First-principles data

Compound  Case  Theory  Mean Fe-C bond length [Å]  Shortest intermolecular H-H contact [Å]  Shortest intermolecular C-H contact [Å]  Shortest intermolecular C-C contact [Å]  Shortest intermolecular Fe-C contact [Å]
solid Fe(C20H28) (C20H28 has SMILES CC(C)(C)C([c-]1cccc1)C([c-]1cccc1)C(C)(C)C)  molecular crystal of Pbca symmetry, primitive cell containing 8 formula units  rev-vdW-DF2  2.025  2.13  2.75  3.52  4.09